crystal	space group	theory	theoretical widest DOS gap near the Fermi level E$_F$ [eV]	theoretical energy gap between occupied and unoccupied states [eV]
Al$_3$InAs$_4$	I2$_1$2$_1$2$_1$, #24	r2SCAN+D3(BJ)-ATM	1.768	1.768